formula, space group, case, method, remark, result
Sc4Ag2ZnCd, C2/m, -, PET-OMat-S (machine-learned potential), -, shear modulus (Hill average) 31.79 GPa; Young's modulus (Hill average) 83.30 GPa; highest zone-centre vibration of the computed cell 223.7 cm⁻¹; energy of mixing from Sc2AgZn and Sc2AgCd in the Pmma structure 8.729 meV/atom; Poisson's ratio (Hill average) 0.310; longitudinal speed of sound in a polycrystal 4.456 km/s
tetra-auricupride (AuCu), -, "zinc incorporated on the copper sublattice, 1 in 16", HSE, -, substitution energy -0.35 eV
tetragonal Al4Au3Fe2Rh3, No. 139, -, GGA-PBEsol, -, volume 14.1 Å³ per atom
orthorhombic Bi2Hf2PdRu, No. 43, "copper incorporated on the palladium sublattice, 1 in 4", HSE, -, calculated widest gap near the Fermi level 0.559 eV; calculated gap between filled and empty levels 0.000 eV
In2S3, Cm, "sheet, 2 layers", rVV10, -, cleavage energy 0.37 J/m²
trigonal ordered Sn0.25Ge0.6875Si0.0625, No. 156, "neutral vacant germanium site (site 9 of 11), 48-atom cell", GGA-PBEsol, doubtful: a label or description may not fit the structure that was computed, density of states within about 0.4 eV of the Fermi level 0.180 states/eV per atom
cubic Br6Rb2Re, No. 225, "(110) face, 11.1 Å film", GGA-PBEsol, not the ground state, net moment 0.33 μB per atom
monoclinic ordered Zr0.75Ti0.25N, No. 12, "oxygen incorporated on the nitrogen sublattice (next to 2 Ti and 4 Zr), 6.25% O", HSE12s, -, density of states within about 0.4 eV of the Fermi level 0.304 states/eV per atom